First-principles data

Crystal; Space group; Method; Result
Ti2Co3NiSi3Ge; P1; PET-OMat-S (machine-learned potential); "G_Hill 64.59 GPa; modulus of elasticity (Hill average) 171.5 GPa; maximum zone-centre phonon frequency ω_max of the modelled cell 514.9 cm^-1; mixing energy relative to Ti2Co3NiSi4 and Ti2Co3NiGe4 in the C222 structure 1.979 meV per atom; Poisson's ratio (Voigt–Reuss–Hill average) 0.328; longitudinal acoustic velocity (polycrystalline average) 6.396 km s⁻¹"
hexagonal ordered W0.25Mo0.75Ru; P-6m2, No. 187; PET-OMAD-S (machine-learned potential); "G_Hill 94.75 GPa; modulus of elasticity (Hill average) 258.0 GPa; elastic stiffness coefficient c11 419.3 GPa; elastic stiffness coefficient c12 285.2 GPa; elastic stiffness coefficient c13 208.4 GPa; elastic stiffness coefficient c33 549.1 GPa"
tetragonal IrRhGe4; I41/amd, No. 141; PET-MAD-S 1.6 (machine-learned potential); "G_Hill 13.64 GPa; modulus of elasticity (Hill average) 39.56 GPa; Poisson's ratio (Voigt–Reuss–Hill average) 0.451; longitudinal acoustic velocity (polycrystalline average) 3.993 km s⁻¹; vt (polycrystal) 1.198 km s⁻¹; θD from elastic constants 157.9 K"
Ta5Ti2C7; R-3m; PET-OMat-S (machine-learned potential); "G_Hill 180.8 GPa; modulus of elasticity (Hill average) 451.0 GPa; elastic stiffness coefficient c11 529.0 GPa; elastic stiffness coefficient c12 171.6 GPa; elastic stiffness coefficient c13 193.9 GPa; elastic stiffness coefficient c33 497.1 GPa"
monoclinic In5GaAl2N2P6; Cm, No. 8; PET-OMAD-S (machine-learned potential); "G_Hill 36.62 GPa; modulus of elasticity (Hill average) 95.44 GPa; maximum zone-centre phonon frequency ω_max of the modelled cell 561.1 cm^-1; mixing energy relative to Ga3AlNP3 and In3AlNP3 in the R3m structure -22.57 meV per atom; Poisson's ratio (Voigt–Reuss–Hill average) 0.303; Vickers hardness (empirical model) 5.530 GPa"
CsRb2I3Br6; C2/m; PET-OMat-S (machine-learned potential); "G_Hill 2.73 GPa; modulus of elasticity (Hill average) 7.34 GPa; maximum zone-centre phonon frequency ω_max of the modelled cell 169.6 cm^-1; mixing energy relative to CsIBr2 and RbIBr2 in the R-3m structure 0.446 meV per atom; Poisson's ratio (Voigt–Reuss–Hill average) 0.346; longitudinal acoustic velocity (polycrystalline average) 1.742 km s⁻¹"
tetragonal Sn2SiGeO8; I-4m2, No. 119; r²SCAN; "G_Hill 88.91 GPa; modulus of elasticity (Hill average) 234.3 GPa; elastic stiffness coefficient c11 379.6 GPa; elastic stiffness coefficient c12 81.41 GPa; elastic stiffness coefficient c13 146.1 GPa; elastic stiffness coefficient c33 444.5 GPa"
cubic Sr2TaNbO6; Fm-3m, No. 225; SevenNet-l3i5 (machine-learned potential); "G_Hill 65.58 GPa; modulus of elasticity (Hill average) 174.3 GPa; elastic stiffness coefficient c11 332.8 GPa; elastic stiffness coefficient c12 88.77 GPa; elastic stiffness coefficient c44 42.12 GPa; maximum zone-centre phonon frequency ω_max of the modelled cell 705.6 cm^-1"